DFT results

With LAK on r²SCAN+rVV10 geometries, we obtain for WSe2 (2H polytype, P63/mmc) containing 6.7×10²⁰ Tc atoms per cm³ on 4.17% of its W lattice sites (bulk, neutral dopants in a periodic supercell, pristine r2SCAN+rVV10 lattice constants, C2v site symmetry, SOC neglected) (remark: not checked against measurements; another form is close in energy, and other methods may prefer it) a second-lowest majority-spin Tc d conduction-band level, mean energy above the VBM of 2.03 eV, a bottom of the second-lowest Tc d level in the conduction band in the majority-spin channel, referenced to the valence band maximum of 1.85 eV, a top of the next-to-lowest majority-spin-channel Tc d band inside the conduction band, referenced to the VBM of 2.30 eV, an electron occupancy of the next-to-lowest majority-spin Tc d level lying in the conduction band of 0.0 % and a Tc-projected weight of the second-lowest majority-spin Tc d level within the conduction band of 36 %.